DFT results

monoclinic Ga2SeTe2 (Cm, monoclinic) | GGA-PBEsol | calculated gap between filled and empty levels: 0.000 eV
ZnC4H2O4 (C2/c), P substituting for C (next to 1 H), 12.5% P | HSE | calculated gap between filled and empty levels: 1.927 eV | net spin moment of the cell: 1 μB | largest spin moment on one atom: 0.159 μB
triclinic La6P3As2Bi (P-1, triclinic) | HISS | calculated gap between filled and empty levels: 0.000 eV
wurtzite-stannite Cu2CdSiS4, Sb-for-Si substitution, 1 in 4 | r2SCAN0 | calculated gap between filled and empty levels: 1.605 eV | net spin moment of the cell: 1 μB | largest spin moment on one atom: 0.220 μB
tetragonal Sr2SnO4 (P4_2/ncm, tetragonal), Cr-for-Sn substitution, 1 in 4 | HSE | calculated gap between filled and empty levels: 2.562 eV | net spin moment of the cell: 2 μB | largest spin moment on one atom: 1.798 μB
trigonal Cd5HgS3Se3 (P3m1, trigonal) | GGA-PBEsol | calculated gap between filled and empty levels: 0.121 eV | calculated widest gap near the Fermi level: 0.259 eV
rhombohedral InGa5AlAs7 (R3m, rhombohedral), neutral vacant As site (site 7 of 7), 42-atom cell | rMS-RPBEl | calculated gap between filled and empty levels: 0.000 eV
monoclinic PtTeCl2 (P2_1/m, monoclinic), O-for-Cl substitution (1-fold site), 1 in 16 | DD-RSH-CAM | calculated gap between filled and empty levels: 1.208 eV | net spin moment of the cell: 1 μB | largest spin moment on one atom: 0.463 μB
ZrFe2Si (Fm-3m), neutral Zr vacancy, 32-atom cell | B1WC | calculated gap between filled and empty levels: 0.000 eV | net spin moment of the cell: 20 μB | largest spin moment on one atom: 2.430 μB
K2PdF6 (P-3m1), neutral Pd interstitial, 27-atom cell | HISS | calculated gap between filled and empty levels: 2.442 eV
InAs, Ag-for-In substitution, 1 in 16 | GGA-PBEsol | calculated gap between filled and empty levels: 0.000 eV
orthorhombic In3P2As (Pmm2, orthorhombic), neutral vacant P site (site 1 of 3), 24-atom cell | HSE03 (remark: doubtful: a hybrid seldom loses a moment, so this one has probably kept a false state from its start) | calculated gap between filled and empty levels: 0.000 eV | net spin moment of the cell: 0.000 μB | largest spin moment on one atom: 0.000 μB